Simulation summary

formula & case & method & remark & core-level C 1s binding-energy shift (relative to C bonded to 3 H and Al in gaseous AlMe3) [eV] \\
\hline
α-cristobalite SiO₂(101) surface with 4.9 single silanol groups per nm² & C atom (in C2H6AlO3; bonded to 2 H, O and Al) of the adsorbed product of the step O-AlMe2* + O3 → O-AlMe(CH2-OOOH)* (earlier: AlMe3 monomer binds at O-H and loses Me as CH4), surface concentration Γ = 0.61 nm⁻² & PBEsol ΔSCF on r2SCAN+rVV10 geometries & not checked against measurements; the product may have lower forms & 1.21 \\